| Compound | Space group | System | Functional | Remark | Result |
|---|---|---|---|---|---|
| a free-standing (010) film of 2 cation layers cut from polar orthorhombic (Pca21) HfO2 | - | polar axis c, in-plane lattice relaxed, with areas as cut, bare | one-shot HSE06 on r2SCAN+rVV10 orbitals and geometries | not checked against measurements | energy of the crystal that it was cut from relative to the bulk monoclinic (P21/c) phase 71.9 meV per cation |
| CH₂CCH₂ adsorbed on Si-terminated IrSi(011) (axes b < a < c) | - | - | rev-vdW-DF2 | this method missed its lab check on binding energies | harmonic free energy of adsorption at 10 Pa (200 °C) -0.48 eV; harmonic free energy of adsorption at 10 Pa (300 °C) -0.20 eV; harmonic free energy of adsorption at 10 Pa (400 °C) 0.08 eV |
| free pair of neutral cadmium and rhenium atoms | - | lowest state found, referenced to the free atoms | scalar-relativistic Hartree-Fock | not checked against measurements; lacks spin-orbit coupling, which matters here | interaction energy (1.1 Å apart) 174.9 eV; interaction energy (1.2 Å apart) 115.9 eV; interaction energy (1.3 Å apart) 78.75 eV; interaction energy (1.4 Å apart) 54.79 eV; interaction energy (1.5 Å apart) 38.42 eV; interaction energy (1.6 Å apart) 26.94 eV |
| interstitial O at the coincidence interface of IrAl(110) with Ta-terminated WC-type TaN(0001) | - | one solute atom per 1.14 nm², matched at 9:16 surface cells, rotated by 5.9°, TaN strained by -0.4% and -4.2% | r²SCAN | not checked against measurements; an idealized interface, with no sites tried inside the TaN; the host has moments that may be an artifact; the conductor would break within itself first | free-surface segregation energy from an interstitial site in bulk IrAl (negative if bound) (solute on the TaN fracture surface) -6.65 eV |
| gaseous CS2⁺ | - | doublet, cation of: carbon disulfide | ωB97X-D3(BJ) | - | Hirshfeld charge on the C atom 0.07 e; Hirshfeld charge on each S atom 0.47 e; Hirshfeld spin population on the C atom -0.11; Hirshfeld spin population on each S atom 0.55 |
| otherwise H-covered GaN(0001) | - | reaction Al(CH3)3(g) + NH2* → NH(Al(CH3)2)* + CH4(g) (exchange with a surface group; the two bonds swap partners) at a surface Ga atom, H on three top atoms in four, a neighbouring Ga bears H, 1.05 nm² cell | RPBE//r2SCAN+rVV10 | not checked against measurements; other bonds change too; the surface rearranged as it relaxed | activation barrier (from the start of the path) 1.87 eV; transition-state energy (relative to the separated reactants) 0.71 eV; reverse barrier (from the adsorbed products) 1.59 eV |
| Pd₅AgP | P4/mmm, tetragonal | cell and coordinates from the r²SCAN meta-GGA | GGA-PBEsol | - | ballistic conductance per area (across the (001) plane) 0.579 ×10¹⁵ S/m²; ballistic conductance per area (across the (100) plane) 0.605 ×10¹⁵ S/m²; ballistic conductance per area (across the (110) plane) 0.638 ×10¹⁵ S/m²; ballistic conductance per area (across the (101) plane) 0.610 ×10¹⁵ S/m²; ballistic conductance per area (across the (111) plane) 0.622 ×10¹⁵ S/m² |
| Pt | Fm-3m | free-standing 0.74 nm diameter [110] nanowire, 8 atoms per repeat, in a competing spin state with moments of up to 0.46 μB that sum to 2.26 μB | r2SCAN on rescaled PBEsol geometries | functionals differ widely on its moments | relative energy per 8-atom cell (above its spin state with moments of up to 0.74 μB that sum to 3.43 μB) 0.004 eV |
| a free-standing (001) film of 8 cation layers cut from polar orthorhombic (Pca21) ZrO2 | - | polar axis c, with 1 × (OH⁻ added on the positive face and H⁺ added on the negative face) per 27 Å² cell | r2SCAN+rVV10 | the same calculation in HSE06 missed its lab check; sensitive to the arrangement of H; the k-mesh can miss a band edge | ionisation energy (from the bulk band edge, polarization's positive face) 6.83 eV; ionisation energy (from the bulk band edge, polarization's negative face) 6.70 eV |
| α-PbO₂-type polymorph of TiO₂ with 1 Be-for-Ti and 2 F-for-O substitutions in 16 f.u. | - | most stable of the configurations tested, unstressed, P1 space group | r2SCAN+rVV10 | not checked against measurements; the α-PbO2-type cell is partly reconstructed; the α-PbO2-type cell's phonons weren't tested | mean bond length of Ti 1.936 Å; effective coordination number of Ti 5.5; mean bond length of Be 1.648 Å; effective coordination number of Be 3.8 |
| amorphous InGaZnO4 of low density (5.24 g/cm³) | - | O atom (bonded to 3 In and 1 Zn; 3.27 Å from the defect) at interstitial H (charge +1; as a hydroxyl; nearest metals In at 2.6 Å, In at 2.7 Å, In at 2.7 Å, Zn at 2.7 Å and Zn at 3.6 Å) | r²SCAN | such values missed their lab check; a learned potential made the glass | quadrupole coupling C_Q of ¹⁷O -2.12 MHz; field-gradient asymmetry η 0.52 |
| hexagonal cadmium(II) selenide | - | interstitial Cl atom | r2SCAN+rVV10 | the guest may have taken a host atom's site | distance from the Cl atom to its nearest neighbour, Cd (charge +1) 2.63 Å |
| cobalt monoaluminide | Pm3̄m, cubic | under uniaxial tension along [111], all other stress components relaxed | r²SCAN | run without spin, though a magnetic state lies lower at the highest stress | transverse strain (perpendicular to the load and to [1-10], at 1% tensile strain) -0.2 %; transverse strain (perpendicular to the load and to [1-10], at 2.5% tensile strain) -0.4 %; transverse strain (perpendicular to the load and to [1-10], at 5% tensile strain) -0.9 %; transverse strain (perpendicular to the load and to [1-10], at 7.5% tensile strain) -1.3 %; transverse strain (perpendicular to the load and to [1-10], at 10% tensile strain) -1.8 %; transverse strain (perpendicular to the load and to [1-10], at 12.5% tensile strain) -2.2 % |
| amorphous ternary oxide containing indium and gallium in a mole ratio of 1 to 1 | - | In atom (bonded to 5 O; 3.92 Å from the defect) at an O vacancy holding one H (charge +1; as H on metal; the missing O was bonded to 1 In and 3 Ga; nearest metals Ga at 1.8 Å, In at 2.0 Å, Ga at 2.5 Å, Ga at 2.7 Å and Ga at 3.0 Å) | r²SCAN | such values missed their lab check, which had only other elements; a learned potential made the glass | quadrupole coupling C_Q of ¹¹⁵In 315 MHz; field-gradient asymmetry η 0.64 |
| ceric oxide | Fm3̄m, cubic | fluorite, sheared on the (111) plane in the [112̄] direction, all other stresses relaxed to zero | GGA-PBEsol | - | true shear stress (at 1.4% shear strain) 1.27 GPa; true shear stress (at 3.5% shear strain) 3.10 GPa; true shear stress (at 7% shear strain) 5.99 GPa; true shear stress (at 10.5% shear strain) 8.60 GPa; true shear stress (at 14% shear strain) 10.9 GPa; true shear stress (at 17.5% shear strain) 12.9 GPa |
| the gas-phase dissociative ionization e⁻ + GeH2(vinyl) → GeH(vinyl) + H⁺ + 2 e⁻ | - | - | B2GP-PLYP-D3(BJ)//ωB97X-D3(BJ) | not checked against measurements | thermochemical threshold energy at 0 K 15.83 eV |